Calculated properties

compound & method & remark & forward activation barrier from the adsorbed reactant [eV] \\
\hline
the reaction SiBrN(CH3)2* → N(CH3)2* + SiBr* on Si-terminated Mo5Si3(110) & optB88-vdW//rev-vdW-DF2 & the same calculation in rev-vdW-DF2 missed its lab check & 0.93 \\